DFT results

1. amorphous phase of InGaZnO4, reaction Ga-O + CH3OH → Ga-OCH3 + H-O of one molecule with one Ga-O bond, one 1.91 Å Ga–O bond chosen for a low transition state, attacked Ga bonded to 5 O, leaving O bonded to 2 Ga and 1 In at 104° and 105° to the bond, in the product: r2SCAN+rVV10 (remark: a learned potential made the glass; other bonds change too) Ga(attacked)–O(leaving) distance 2.64 Å, distance between the attacked Ga and the O of the molecule 2.10 Å, distance between the attacking molecule's oxygen and the transferring hydrogen 1.52 Å, distance d(O–H) between the leaving and transferred atoms 1.00 Å